First-principles data

1. TiCl4 adsorbed on Al-terminated γ-TiAl(110) precovered with 6.6 C2H5 per nm², in-plane cell area 1.37 nm²: rev-vdW-DF2 (remark: the surface itself rearranges; the program warned about an electronic state; an adsorbed state may be short-lived; may include a further rebuilding of the surface) longest Ti-Cl bond length within the adsorbate 2.21 Å